Simulation summary

crystal  functional  remark  result
P4/nmm LaOCl(001)/Pnma Sb₂Se₃(101) interface  r2SCAN+rVV10  -  ideal work of separation 0.226 J m⁻²; minimum atom–atom distance between film and substrate 3.27 angstrom; interface dipole barrier 0.401 eV
Fm-3m Ir(100) on Fm-3m NbC(100), fit 2  r2SCAN+rVV10  -  ideal work of separation 4.11 J m⁻²; minimum atom–atom distance between film and substrate 2.06 angstrom; Φ(Ir) − Φ(NbC) 1.96 eV
Fm-3m MgO(100) on Pnma BiCuS2(001)  r2SCAN+rVV10  -  ideal work of separation 0.368 J m⁻²; minimum atom–atom distance between film and substrate 2.70 angstrom; interface dipole barrier -0.0904 eV
P63/mmc Ti(10-10) on R-3m CuRhO2(01-12)  r2SCAN+rVV10  this method failed a lab check: work of separation  ideal work of separation 6.19 J m⁻²
P-3m1 MgI2(0001) on P42/nmc ZrO2(101)  r2SCAN+rVV10  -  ideal work of separation 0.252 J m⁻²; minimum atom–atom distance between film and substrate 3.36 angstrom; interface dipole barrier -0.253 eV
Pm-3m KMgF₃(100)/I-4 ZnIn₂Se₄(100) interface  r2SCAN+rVV10  -  ideal work of separation 0.178 J m⁻²; minimum atom–atom distance between film and substrate 2.90 angstrom; interface dipole barrier 0.265 eV
I4₁/amd ZrSiO₄(100)/I4₁/amd HfSiO₄(100) interface  r2SCAN+rVV10  -  ideal work of separation 2.65 J m⁻²; minimum atom–atom distance between film and substrate 2.11 angstrom; interface dipole barrier -0.235 eV
Fd-3m YPt2(100) on F-43m BeS(100)  r2SCAN+rVV10  this method failed a lab check: work of separation  ideal work of separation 2.08 J m⁻²
P4₂/mnm GeO₂(100)/P2₁2₁2 As₂SO₆(001) interface  r2SCAN+rVV10  -  ideal work of separation 0.304 J m⁻²; minimum atom–atom distance between film and substrate 2.68 angstrom; interface dipole barrier 0.378 eV
R-3m CaCN₂(11-20)/R-3m SrCN₂(01-12) interface  r2SCAN+rVV10  -  ideal work of separation 0.617 J m⁻²; minimum atom–atom distance between film and substrate 2.50 angstrom; interface dipole barrier 0.294 eV
F-43m ZnSe(110)/Pcca BiGaO₃(001) interface  r2SCAN+rVV10  -  ideal work of separation 0.883 J m⁻²; minimum atom–atom distance between film and substrate 1.97 angstrom; interface dipole barrier 0.510 eV
Im-3m W(110)/Pnma Ir₂Si(001) interface, coincidence cell 2  r2SCAN+rVV10  -  ideal work of separation 4.93 J m⁻²; minimum atom–atom distance between film and substrate 2.51 angstrom; Φ(W) − Φ(Ir₂Si) -0.0910 eV
P63/mmc MoSe2(0001) on Pbca PdSe2(001)  r2SCAN+rVV10  -  ideal work of separation 0.347 J m⁻²; minimum atom–atom distance between film and substrate 3.36 angstrom; interface dipole barrier 0.0168 eV
Fm-3m Ir(110)/Fm-3m Cu(111) interface, coincidence cell 4  r2SCAN+rVV10  -  ideal work of separation 4.21 J m⁻²; minimum atom–atom distance between film and substrate 2.44 angstrom; Φ(Ir) − Φ(Cu) 0.153 eV
R-3m RbLuO₂(10-14)/I-42d CuAlS₂(110) interface  r2SCAN+rVV10  -  ideal work of separation 0.895 J m⁻²; minimum atom–atom distance between film and substrate 1.73 angstrom; interface dipole barrier -2.16 eV
Pm-3m NiAl(110)/P4/mmm MnPt(110) interface  r2SCAN+rVV10  -  ideal work of separation 3.53 J m⁻²; minimum atom–atom distance between film and substrate 2.42 angstrom; Φ(NiAl) − Φ(MnPt) 0.256 eV